DFT results

When a free-standing (001) film of 6 cation layers cut from monoclinic (P21/c) HfO2 (with 1 H2O taken up on each face per 26 Å² cell) is calculated with LDA on r2SCAN+rVV10 geometries (remark: the same calculation in r2SCAN+rVV10 missed its lab check), the E_surf (mean of both faces, relative to the crystal and free H2O at 0 K) is 0.4 J/m2 and the reaction energy per H2O taken up by the bare film (negative if exothermic) is -2.629 eV.